First-principles data

orthorhombic ScHfTi6 intermetallic (Amm2, No. 38) by r2SCAN meta-GGA → volume 19 A^3/atom
tetragonal TiPtPd2 intermetallic (P4/mmm, No. 123) by DFT (PBEsol) → volume 15 A^3/atom
LaFeCoB2 (I-4m2) by r2SCAN meta-GGA → volume 13 A^3/atom
orthorhombic Ba2Pt3 intermetallic (Cmce, No. 64) by DFT (PBEsol) → volume 24 A^3/atom
HfZrSbAs (P-3m1) by PET-MAD-S 1.6 (machine-learned potential) → volume 22 A^3/atom
monoclinic BaCuSn intermetallic (C2/m, No. 12) by DFT (PBEsol) → volume 28 A^3/atom
cubic La6CSb2 (Fm-3m, No. 225) by DFT (PBEsol) → volume 28 A^3/atom
monoclinic hafnium tin oxide HfSn3O8 (P2, No. 3) by DFT (PBEsol) → volume 12 A^3/atom
BaSrAl4Ge4 (Cmmm) by optB88-vdW (remark: doubtful: it relaxed to a cell whose proportions differ from the given one's by over 8%) → volume 23 A^3/atom
tetragonal Nb3VCr2Co2 intermetallic (I4mm, No. 107) by DFT (PBEsol) → volume 13 A^3/atom
rhombohedral CdGaSbSe (R3m, No. 160) by HSE06 hybrid DFT → volume 29 A^3/atom
cubic calcium iron oxide Ca3FeO4 (Pm-3m, No. 221) by r2SCAN meta-GGA → volume 13 A^3/atom
Rb4KF5 (I4/m) by HSE06 hybrid DFT → volume 22 A^3/atom
Mn2Fe3Pd3Ni2 (P4mm) by r2SCAN meta-GGA (remark: not the ground state) → volume 13 A^3/atom
orthorhombic yttrium rhodium germanide YRhGe (Pnma, No. 62) by DFT (PBEsol) → volume 18 A^3/atom
monoclinic Y6AsSb5 (C2/m, No. 12) by SevenNet-l3i5 (machine-learned potential) → volume 29 A^3/atom